crystal & symmetry & functional & computed band gap [eV] \\
\hline
MgCdBe2Se4 & P3m1 & HSE06 hybrid DFT & 2.57 \\
InPdSb4 & P4/mmm, no. 123 & HSE06 hybrid DFT & 0.00 \\